Task: estimate the transition-state theory on optB88-vdW//r2SCAN+rVV10 result for the reaction CoCp(CO)2 → Co(C5H5)(CO)* + CO (CoCp(CO)2 = dicarbonyl(cyclopentadienyl)cobalt) at a full inhibitor layer of acetic acid (bound by AcOH + OH* → C2H3O2* + H2O; 3.4 per nm²) on a-SiO2 (4.1 OH/nm²) (surface cell area 1.45 nm², p = 10 Pa) (remark: not checked against measurements; from a constrained structure, not a true saddle; one patch of a glass that a learned potential made; the slab has a lower form; with estimated vibrations).
Answer: log10(k/s⁻¹) from the adsorbed state at 250 °C -9.0

Q: What does transition-state theory on rev-vdW-DF2//r2SCAN+rVV10 give for the reaction Si2Cl6 → Si2Cl5* + Cl* at a full inhibitor layer of butanethiol (bound by BuSH → C4H9S* + ½ H2; 6.1 per nm²), less one molecule per cell, on W(110) (clean surface) (surface cell area 1.48 nm², p = 10 Pa) (remark: not checked against measurements; from a constrained structure, not a true saddle; the inhibitors move aside, over an unknown barrier; the reference layer relaxed to a lower form; with estimated vibrations)?
A: The log10(k/s⁻¹) from the adsorbed state at 400 °C is -4.4.

Q: What does transition-state theory on optB88-vdW//r2SCAN+rVV10 give for the reaction [C6H6N]* + Ru(EtCp)2 → EtCp* + [C6H6N]Ru(EtCp) (Ru(EtCp)2 = bis(ethylcyclopentadienyl)ruthenium) at a full inhibitor layer of aniline (bound by aniline → C6H6N* + ½ H2; 3.9 per nm²) on bare Cu(100) (1.01 nm² cell, gas at 10 Pa) (remark: not checked against measurements; a higher saddle may lie on the way; a surface atom is drawn up, over an unknown barrier; an inhibitor lifts off the surface, over an unknown barrier; crowded by its periodic images; from a constrained structure, not a true saddle; the true top may be higher; with estimated vibrations)?
A: The log10(k/s⁻¹) from the adsorbed state at 250 °C is -23.2.

Task: estimate the transition-state theory on ωB97M-V//r2SCAN+rVV10 result for the reaction HfCl4 → HfCl3* + Cl* at a full inhibitor layer of 1-hexyne (bound by BuCCH + OH* → C6H9* + H2O; 5.0 per nm²), less one molecule per cell, on a-HfO2 (6.7 OH/nm²) (surface cell area 1.19 nm², p = 10 Pa) (remark: not checked against measurements; from a constrained structure, not a true saddle; one patch of a glass that a learned potential made; the top may be a constrained point on the way into the layer; with estimated vibrations).
Answer: log10(k/s⁻¹) from the adsorbed state at 250 °C 8.1

Task: estimate the transition-state theory on optB88-vdW//r2SCAN+rVV10 result for the reaction HfCp2Me2 → C12H15Hf* + H* (by C-H scission; HfCp2Me2 = bis(cyclopentadienyl)dimethylhafnium) at a full inhibitor layer of acetylacetone (enol) (bound by Hacac → C5H7O2* + ½ H2; 2.5 per nm²) on Ru(0001) (clean surface) (surface cell area 1.57 nm², p = 10 Pa) (remark: not checked against measurements; the inhibitors move aside, over an unknown barrier; with estimated vibrations).
Answer: log10(k/s⁻¹) from the adsorbed state at 250 °C -3.9

Q: What does transition-state theory on rev-vdW-DF2//r2SCAN+rVV10 give for the reaction [C7H5O2]* + Ru(tmm)(CO)3 → [C7H5O2]Ru(tmm)(CO)2* + CO (Ru(tmm)(CO)3 = tricarbonyl(trimethylenemethane)ruthenium) at a full inhibitor layer of benzoic acid (bound by PhCOOH → C7H5O2* + ½ H2; 5.6 per nm²), less one molecule per cell, on bare TiN(100) (1.78 nm² cell, gas at 10 Pa) (remark: not checked against measurements; from a constrained structure, not a true saddle; with estimated vibrations)?
A: The log10(k/s⁻¹) from the adsorbed state at 250 °C is -59.6.

Q: What does transition-state theory on HSE06-D3(BJ)//r2SCAN+rVV10 give for the reaction [C6H5O]* + Ru(EtCp)2 → EtCp* + [C6H5O]Ru(EtCp) (Ru(EtCp)2 = bis(ethylcyclopentadienyl)ruthenium) at a full inhibitor layer of phenol (bound by phenol → C6H5O* + H*; 1.7 per nm²), less one molecule per cell, on a-Si3N4 with 4.3 NH2/nm² and 4.3 NH/nm² (surface cell area 1.16 nm², p = 10 Pa) (remark: not checked against measurements; from a constrained structure, not a true saddle; its edge-sharing tetrahedra may be unusually reactive; one patch of a glass that a learned potential made; the slab has a lower form; with estimated vibrations)?
A: The log10(k/s⁻¹) from the adsorbed state at 250 °C is -42.6.